Formula	System	Functional	Remark	Result
D1a Ni4W	-	r2SCAN	not checked against measurements	open Fermi surface sheets as a percentage of total Fermi surface area 98 %; contribution of closed electron sheets to the total Fermi surface area 2 %
α-cristobalite SiO2(101) surface with 4.9 single silanol groups per nm²	band of the O-H stretch of OH bonded to Hf (the 3rd highest in wavenumber of 3 such; one mode per cell) at the reacting site before the step Hf-O-H* + InMe3 → Hf-O-InMe2* + CH4 (earlier: HfCl4 binds at O-H and loses Cl as HCl, then H2O replaces the grafted group's Cl with OH, releasing HCl (three times)), supercell cross-section 1.6 nm²	rev-vdW-DF2	such values missed their lab check in r2SCAN+rVV10	harmonic wavenumber 3683 1/cm
Ru(0001) slab with H adatoms in threefold fcc sites at full monolayer coverage	C atom (in a molecule with no bond to the surface; bonded to N and 2 C; C-N 1.38 Å, C-C 1.40 to 1.41 Å) of intact adsorbed benzotriazole, 0.99 nm⁻² coverage	PBEsol ΔSCF on r²SCAN+rVV10 geometries	its lab check passed, but had no case like this; a charge-transfer final state, so the main line may lie higher	EB(C 1s) (EF = 0, calibrated to one experimental line) 285.08 eV
amorphous In-Ga oxide (In:Ga = 1:2)	O atom (bonded to 3 Ga; 3.18 Å from the defect) at an O vacancy with one H 2.7 Å away (charge -1; as H on metal; the missing O was bonded to 1 In and 2 Ga; the metals nearest to the vacant site are Ga at 0.8 Å, In at 2.3 Å, Ga at 2.8 Å, Ga at 3.2 Å and Ga at 3.5 Å)	r2SCAN	such values missed their lab check; a learned potential made the glass; metals trap two of the electrons, and in HSE06 such forms are almost never as stable as charge +1	¹⁷O quadrupole coupling C_Q (eQV_zz/h) 5.61 MHz; quadrupolar asymmetry parameter ηQ 0.17
AlN	Si incorporated on the Al sublattice adjacent to Y incorporated on the Al sublattice, charge 0, spin 1/2, about C1 symmetry, nucleus: Al with 4 N at 1.86 to 1.96 Å, 2.97 Å from the atom with the most spin	PBEsol on HSE06 geometries	-	aluminum-27 nuclear quadrupole coupling eQV_zz/h 3.76 MHz; local spin population from Voronoi analysis 0.094 electrons
the aqueous cleavage of the Mo-O bond of MoO2(OH)-OMoO2OH (a cluster model of MoO3) by OH⁻	1 further explicit water, etchant at 1 mol/L, hydrolysis	ωB97M-V/SMD//B3LYP-D4	this method missed its lab check; the metal has fewer neighbors than in many solids, so may react far more easily than its film; the metal may hold too few waters; with so few waters the barrier may be far off; ωB97M-V's barriers on metals are below measured ones; forms with a further bridge, which can be much lower, were left out	gas-phase electronic component of the free-energy barrier at 25 °C 5.1 kJ mol⁻¹; contribution of implicit solvation to the free energy of activation at 25 °C 19.9 kJ mol⁻¹; vibrational zero-point term in the activation Gibbs energy at T = 25 °C -11.1 kJ mol⁻¹; thermal enthalpy component of the free energy barrier at 25 °C 1.8 kJ mol⁻¹; ΔG‡ − ΔH‡ at 25 °C (entropic term, −TΔS‡) -4.1 kJ mol⁻¹
amorphous ternary oxide containing gallium and zinc in a mole ratio of 1 to 2	Zn atom (bonded to 4 O; 2.37 Å from the defect) at interstitial H (charge -1; as a hydroxyl; nearest metals Zn at 2.3 Å, Zn at 2.4 Å, Zn at 2.6 Å, Zn at 2.7 Å and Ga at 3.0 Å)	r2SCAN	not checked against measurements; a learned potential made the glass; metals trap two of the electrons, and in HSE06 such forms are almost never as stable as charge +1; includes a lasting rearrangement of the glass; without the cell's charged background, about 0.2 eV higher per unit of positive charge; with the core hole its sign may differ	initial-state Zn 1s core-level binding energy shift relative to the Zn average in the defect-free film 0.18 eV; change in the atom's initial-state Zn 1s binding energy on introducing the defect 0.34 eV
GaN	B incorporated on the Ga sublattice adjacent to Fe incorporated on the Ga sublattice, charge +1, spin 3, about C1 symmetry, nucleus: Ga with 4 N at 1.94 to 1.96 Å, 3.18 Å from the atom with the most spin	HSE06	a state with opposed spins is lower; not HSE06's ground state; the isotropic part lacks core polarization	A_iso(⁶⁹Ga) 5.16 MHz; anisotropic part (A∥ − a_iso)/2 of the ⁶⁹Ga hyperfine interaction 0.93 MHz